DFT results

formula; space group; theory; remark; volume [Å³ per atom]
BiCuO2; R-3m, no. 166; HSE06; -; 17.2
Mg3LaSc2; P4/mmm, no. 123; mBEEF; -; 25.5
CaMgGe2P4; I-4, no. 82; PBEsol; doubtful: it relaxed to a cell whose proportions differ from the given one's by over 8%; 22.1
TiRh4Al5; P4/mmm, no. 123; PBEsol; -; 13.7